## Ir1 O6 Y2 [P42/mnm]
r²SCAN results
second-order elastic constant C11: 203 GPa
second-order elastic constant C12: 155 GPa
second-order elastic constant C13: 123 GPa
second-order elastic constant C33: 337 GPa
second-order elastic constant C44: 51.5 GPa
second-order elastic constant C66: 143 GPa

## B12 Gd1 [Fm-3m]
r²SCAN results
second-order elastic constant C11: 446 GPa
second-order elastic constant C12: 109 GPa
second-order elastic constant C44: 249 GPa

## Au2 P4 Sr3 [C2/m]
r²SCAN results
remark: elastically unstable
second-order elastic constant C11: 115 GPa
second-order elastic constant C12: 37.9 GPa
second-order elastic constant C13: 44.3 GPa
second-order elastic constant C22: 111 GPa
second-order elastic constant C23: 38.7 GPa
second-order elastic constant C33: 118 GPa

## As2 Nb2 Sr1 [I4/mmm]
r²SCAN results
second-order elastic constant C11: 135 GPa
second-order elastic constant C12: 97.1 GPa
second-order elastic constant C13: 48.2 GPa
second-order elastic constant C33: 118 GPa
second-order elastic constant C44: 29.1 GPa
second-order elastic constant C66: 71.1 GPa